First-principles data

- rocksalt MgO, Pd_Mg defect, charge -1, spin 1/2, about D4h symmetry, nucleus: Mg with 6 O at 1.99 to 2.12 Å, 4.23 Å from the atom with the most spin, mean of 4 alike: DFT-HSE06 (remark: the isotropic part lacks core polarization) ²⁵Mg Fermi contact term a_iso -3.03 MHz, axial component b of the ²⁵Mg hyperfine tensor (A_∥ = A_iso + 2b) -0.30 MHz